TaNbC2 (space group P321) by LDA+SOC → calculated energy band gap 0.00 eV
WS2, isolated sheet, bilayer, 180° twist, S on top of W by DFT-LDA → E_vac − E_VBM 5.50 eV
Sn2TeSSe2 (space group P2/m, #10), m/n superlattice, m = 2, n = 2 by PBE+D3(BJ) → mass per unit volume 5.875 g/cm^3, mean nearest-neighbor separation 2.718 Å, unit-cell parameter a 6.696 Å, b lattice parameter 3.866 Å, cell length c 12.12 Å, conventional-cell β 90.99 deg
Hf2ZrCN2 (space group P3m1, #156) by r2SCAN meta-GGA → density of states N(E) averaged over approximately EF ± 0.4 eV 0.254 states/eV per atom
WSeS (space group P-3m1, #164), m/n superlattice, m = 4, n = 4 by PBE+D3(BJ) → volume per atom 18.6 Å3/atom
TaMoSe2S2 (space group P-6m2, #187), m/n superlattice, m = 2, n = 2 by rev-vdW-DF2 → mass per unit volume 6.926 g/cm^3, mean nearest-neighbor separation 2.508 Å, unit-cell parameter a 3.307 Å, cell length c 12.63 Å, average distance between Se and its 3 nearest neighbours 2.571 Å, average distance between S and its 3 nearest neighbours 2.445 Å
CoPtPdNi (space group Pmmm, #47) by MACE-MPA-0 (machine-learned potential) → volume per atom 13.4 Å3/atom
ZrS2, isolated sheet, double layer, interlayer rotation 180°, S–S eclipsed across the interface by DFT-LDA → electron affinity χ 5.75 eV